Computed values

When (benzene)(1,3-cyclohexadiene)ruthenium adsorbed on methylated amorphous SiO2 (a model of SiOCH), with 2.8 Si-CH3 and 1.4 OH per nm² (1.45 nm² cell) is calculated with transition-state theory on r²SCAN+rVV10 (remark: not checked against measurements; one patch of a glass that a learned potential made; the slab may have a lower form), the activation energy for molecular desorption from the Arrhenius equation at 250 °C is 0.70 eV, the log10 of the pre-exponential for desorption of the adsorbed molecule without reaction, in s⁻¹, at 250 °C is 18.1, the 150 °C rate constant for desorption as the intact molecule, as log10(k/s⁻¹) is 9.7, the 250 °C rate constant for desorption as the intact molecule, as log10(k/s⁻¹) is 11.3, the 350 °C rate constant for desorption as the intact molecule, as log10(k/s⁻¹) is 12.4 and the 450 °C rate constant for desorption as the intact molecule, as log10(k/s⁻¹) is 13.2.